First-principles data

| Compound | Case | Theory | Remark | Contact hyperfine coupling to the Zn-67 nucleus [MHz] | Principal ⁶⁷Zn hyperfine coupling constant of smallest magnitude [MHz] | Intermediate-magnitude ⁶⁷Zn A-tensor principal component [MHz] | ⁶⁷Zn hyperfine coupling A$_{zz}$ (largest-magnitude principal value) [MHz] |
|---|---|---|---|---|---|---|---|
| non-crystalline Ga-Zn oxide of metal composition Ga:Zn = 1:2 | Zn atom (neighbours O at 1.90, 1.93 and 1.99 Å; H at 1.71 Å; nearest metal Zn at 2.90 Å; 1.71 Å from the defect) at an O vacancy holding one H (charge 0; as H on metal; the missing O was bonded to 1 Ga and 2 Zn; nearest metals Zn at 1.7 Å, Ga at 1.9 Å, Zn at 2.3 Å, Zn at 3.2 Å and Zn at 3.4 Å) | LAK on r2SCAN geometries | not checked against measurements; a learned potential made the glass; it may ionize in a larger cell; the isotropic part lacks core polarization; this form is never the stable one in HSE06 | 42.4 | 38.2 | 39.6 | 49.4 |
| non-crystalline In-Zn oxide of metal composition In:Zn = 1:2 | Zn atom (neighbours O at 2.00, 2.03, 2.13, 2.18 and 2.23 Å; nearest metal Zn at 2.59 Å; 1.83 Å from the defect) at an O vacancy with one H 2.7 Å away (charge 0; as H on metal; the missing O was bonded to 1 In and 3 Zn; the metals nearest to the vacant site are Zn at 1.8 Å, Zn at 1.9 Å, Zn at 1.9 Å, In at 2.6 Å and In at 2.9 Å) | r2SCAN | not checked against measurements; a learned potential made the glass; it may ionize in a larger cell; the isotropic part lacks core polarization; this form is never the stable one in HSE06 | 28.1 | 23.1 | 26.7 | 34.6 |
| amorphous 1:3:6 indium-gallium-zinc oxide | Zn atom (neighbours O at 1.90 and 1.92 Å; H at 1.75 Å; nearest metal Zn at 2.69 Å; 1.54 Å from the defect) at an O vacancy holding one H (charge 0; as H on metal; the missing O was bonded to 1 Ga and 3 Zn; nearest metals Zn at 1.5 Å, Zn at 1.9 Å, Zn at 2.3 Å, Ga at 2.5 Å and In at 3.6 Å) | r2SCAN | not checked against measurements; a learned potential made the glass; it may ionize in a larger cell; the isotropic part lacks core polarization; this form is never the stable one in HSE06 | 250 | 237 | 240 | 273 |
| non-crystalline In-Zn oxide of metal composition In:Zn = 1:3 | Zn atom (neighbours O at 1.94, 1.96, 2.03 and 2.19 Å; nearest metal Zn at 3.08 Å; 7.52 Å from the defect) at an O vacancy holding one H (charge 0; as H on metal; the missing O was bonded to 2 In and 2 Zn; nearest metals In at 2.0 Å, Zn at 2.1 Å, Zn at 2.3 Å, In at 2.6 Å and Zn at 2.7 Å) | r2SCAN | not checked against measurements; a learned potential made the glass; it may ionize in a larger cell; the isotropic part lacks core polarization; this form is never the stable one in HSE06 | 19.4 | 18.5 | 19.0 | 20.8 |
| amorphous In-Zn oxide (In:Zn = 5:1) | Zn atom (neighbours O at 1.85, 1.86 and 1.94 Å; H at 1.75 Å; nearest metal In at 3.08 Å; 1.75 Å from the defect) at interstitial H (charge 0; as H on metal; nearest metals Zn at 1.8 Å, In at 2.2 Å, In at 2.8 Å, In at 3.0 Å and Zn at 3.1 Å) | HSE06 on r2SCAN geometries | a learned potential made the glass; the structure isn't a minimum in HSE06; the isotropic part lacks core polarization; this form is never the stable one in HSE06 | -69.0 | -53.9 | -66.5 | -86.7 |
| non-crystalline Ga-Zn oxide of metal composition Ga:Zn = 2:1 | Zn atom (neighbours O at 2.07, 2.08, 2.08 and 2.20 Å; H at 1.83 Å; nearest metal Zn at 3.10 Å; 1.72 Å from the defect) at an O vacancy holding one H (charge 0; as H on metal; the missing O was bonded to 2 Ga and 1 Zn; nearest metals Zn at 1.7 Å, Ga at 2.1 Å, Ga at 2.5 Å, Ga at 3.0 Å and Ga at 3.2 Å) | LAK on r2SCAN geometries | not checked against measurements; a learned potential made the glass; it may ionize in a larger cell; the isotropic part lacks core polarization; this form is never the stable one in HSE06 | 93.0 | 90.0 | 90.0 | 98.0 |
| non-crystalline Ga-Zn oxide of metal composition Ga:Zn = 1:5 | Zn atom (neighbours O at 1.95, 1.99 and 2.01 Å; H at 1.74 Å; nearest metal Zn at 2.89 Å; 1.74 Å from the defect) at an O vacancy holding one H (charge 0; as H on metal; the missing O was bonded to 1 Ga and 2 Zn; nearest metals Ga at 1.6 Å, Zn at 1.9 Å, Zn at 1.9 Å, Zn at 2.9 Å and Ga at 3.2 Å) | r2SCAN | not checked against measurements; a learned potential made the glass; it may ionize in a larger cell; the isotropic part lacks core polarization; this form is never the stable one in HSE06 | -19.1 | -14.0 | -20.2 | -23.2 |
| amorphous In-Ga-Zn oxide (In:Ga:Zn = 2:1:3) | Zn atom (neighbours O at 1.92, 1.96 and 2.08 Å; nearest metal Zn at 2.64 Å; 1.59 Å from the defect) with the most spin in its sphere at an O vacancy with one H 3.5 Å away (charge 0; as H on metal; the missing O was bonded to 1 Ga and 3 Zn; the metals nearest to the vacant site are Zn at 1.6 Å, Zn at 2.0 Å, Zn at 2.0 Å, Zn at 2.2 Å and Zn at 3.2 Å) | HSE06 on r2SCAN geometries | not checked against measurements; a learned potential made the glass; the isotropic part lacks core polarization; this form is never the stable one in HSE06 | 323 | 312 | 313 | 344 |
| InGaZnO$_4$ in a low-density amorphous state at 5.24 g/cm³ | Zn atom (neighbours O at 1.87 and 1.91 Å; nearest metal In at 2.91 Å; 1.84 Å from the defect) at an O vacancy with one H 3.8 Å away (charge 0; as H on metal; the missing O was bonded to 1 In and 2 Zn; the metals nearest to the vacant site are Zn at 1.8 Å, In at 1.9 Å, Zn at 2.1 Å, Zn at 2.5 Å and Zn at 3.2 Å) | r2SCAN | not checked against measurements; a learned potential made the glass; the isotropic part lacks core polarization; this form is never the stable one in HSE06 | 202 | 192 | 197 | 217 |
| amorphous In-Ga-Zn oxide (In:Ga:Zn = 3:2:1) | Zn atom (neighbours O at 1.87, 1.94, 2.05 and 2.14 Å; nearest metal Ga at 2.91 Å; 2.15 Å from the defect) at an O vacancy with one H 3.1 Å away (charge 0; as H on metal; the missing O was bonded to 2 In and 2 Ga; the metals nearest to the vacant site are Zn at 2.2 Å, In at 2.2 Å, In at 2.3 Å, In at 2.5 Å and Ga at 3.6 Å) | LAK on r2SCAN geometries | not checked against measurements; a learned potential made the glass; it may ionize in a larger cell; the isotropic part lacks core polarization; this form is never the stable one in HSE06 | 11.0 | 7.2 | 11.4 | 14.4 |
| amorphous 1:2:1 indium-gallium-zinc oxide | Zn atom (neighbours O at 1.94, 1.97, 2.01 and 2.05 Å; nearest metal In at 2.96 Å; 4.78 Å from the defect) at an O vacancy with two H 2.4 and 2.7 Å away (charge +1; as H2; the missing O was bonded to 1 In, 1 Ga and 1 Zn; the metals nearest to the vacant site are Ga at 2.0 Å, Zn at 2.0 Å, In at 2.9 Å, Ga at 3.1 Å and Ga at 3.2 Å) | r2SCAN | not checked against measurements; a learned potential made the glass; the isotropic part lacks core polarization; this form is never the stable one in HSE06 | 12.7 | 11.9 | 12.3 | 13.8 |